| compound | space group | case | theory | remark | isotropic ²⁹Si hyperfine coupling a [MHz] | axial ²⁹Si hyperfine coupling b (A∥ = a + 2b) [MHz] |
|---|---|---|---|---|---|---|
| zircon (ZrSiO$_4$) | - | missing Zr atom, charge -3, spin 1/2, about Cs symmetry, nucleus: Si with 4 O at 1.60 to 1.69 Å, 1.69 Å from the atom with the most spin | PBEsol on HSE06 geometries | this charge is never the stable one; the state is in doubt; the isotropic part lacks core polarization | 26.9 | -0.63 |
| Si | - | interstitial Si, charge -1, spin 1/2, about C2v symmetry, nucleus: Si with 4 Si at 2.29 to 2.46 Å, part of the defect and with the most spin, mean of 2 alike | DD-PBE0 on HSE06 geometries | probably depends on the cell's size; sensitive to the k-mesh; the isotropic part lacks core polarization | -9.33 | -14.7 |
| 4H-SiC | - | O–O defect pair (O$_{i}$–O$_{i}$), 4H polytype, charge +1, spin 1/2, about Cs symmetry, nucleus: Si with 2 O at 1.58 to 1.70 Å and 2 C at 1.78 Å, 2.61 Å from the atom with the most spin | DD-PBE0 on HSE06 geometries | this charge is never the stable one; the isotropic part lacks core polarization | -19.1 | -5.46 |
| α-quartz SiO2 | P3221 | Al on Si's site next to interstitial H, charge -1, spin 1/2, about C1 symmetry, nucleus: Si with 4 O at 1.57 to 1.63 Å, 3.52 Å from the atom with the most spin | r2SCAN on HSE06 geometries | this charge is never the stable one; the isotropic part lacks core polarization | -7.07 | -0.81 |
| beta-Si$_3$N$_4$ | - | C–C defect pair (C$_{Si}$–C$_{Si}$), charge +1, spin 1/2, about Cs symmetry, nucleus: Si with 4 N at 1.71 to 1.77 Å, 3.95 Å from the atom with the most spin, mean of 2 alike | DD-PBE0 on HSE06 geometries | the isotropic part lacks core polarization | -3.25 | -0.78 |
| Si2N2O | Cmc21 | N on O's site next to a vacancy of O, charge 0, spin 1/2, about Cs symmetry, nucleus: Si with 3 N at 1.75 to 1.77 Å, 3.02 Å from the atom with the most spin, mean of 2 alike | PBEsol on HSE06 geometries | the isotropic part lacks core polarization | 4.39 | -0.41 |
| zircon-type HfSiO$_4$ | - | missing O atom, charge +1, spin 1/2, about Cs symmetry, nucleus: Si with 3 O at 1.61 Å, with the most spin | PBEsol on HSE06 geometries | this charge is never the stable one; the isotropic part lacks core polarization | -486 | -37.7 |